Simulation summary

transition-state theory on HSE06-D3(BJ)//r2SCAN+rVV10 gives the reaction O-H* + HfCl4 → O-HfCl3* + HCl at a full inhibitor layer of CF3C2H4SH (bound by CF3C2H4SH + OH* → C3H4SF3* + H2O; 3.3 per nm²) on amorphous HfO2 with 6.7 OH per nm² (1.19 nm² cell, gas at 10 Pa) (remark: not checked against measurements; an unconfirmed saddle; one patch of a glass that a learned potential made; the separated products may be too high; with estimated vibrations) a base-10 logarithm of the per-site net rate in s⁻¹ at 150 °C, assuming no competing reactions of 4.2, a base-10 logarithm of the per-site net rate in s⁻¹ at 250 °C, assuming no competing reactions of 4.1 and a base-10 logarithm of the per-site net rate in s⁻¹ at 350 °C, assuming no competing reactions of 4.1.

rev-vdW-DF2//r2SCAN+rVV10 predicts that the reaction O-H* + RuCpEt(CO)2 → O-RuEt(CO)2* + CpH (RuCpEt(CO)2 = dicarbonyl(cyclopentadienyl)(ethyl)ruthenium) at a full inhibitor layer of bis(dimethylamino)dimethylsilane (bound by SiMe2(NMe2)2 + H* → SiC4H12N* + C2H7N; 2.1 per nm²) on amorphous SiO2 with 4.1 OH per nm² (1.45 nm² cell) (remark: not checked against measurements; one patch of a glass that a learned potential made; the slab has a lower form) has an energy of the adsorbed products relative to the separated reactants of 1.67 eV.

r2SCAN+rVV10 predicts that the reaction Mo(CO)6 → Mo(CO)5* + CO* at a full inhibitor layer of methanethiol (bound by MeSH → CH3S* + ½ H2; 6.2 per nm²), less one molecule per cell, on pristine (100) surface of TiN (A = 1.78 nm² per cell) has a transition-state Mo–C distance (reacting atoms) of 2.63 Å, a transition-state Mo–Ti distance (reacting atoms) of 4.79 Å and a transition-state C–Ti distance (reacting atoms) of 2.72 Å.

r2SCAN+rVV10 predicts that the reaction Hf(NMe2)4 → C8H23HfN4* + H* (by C-H scission; Hf(NMe2)4 = tetrakis(dimethylamido)hafnium) at a full inhibitor layer of FC6H4NH2 (bound by FC6H4NH2 → C6H5NF* + ½ H2; 2.7 per nm²) on W(110) (clean surface) (A = 1.48 nm² per cell) (remark: not checked against measurements; a product has no bond to the surface, and might desorb; other bonds change too) has an energy of the adsorbed products relative to the separated reactants of -3.02 eV.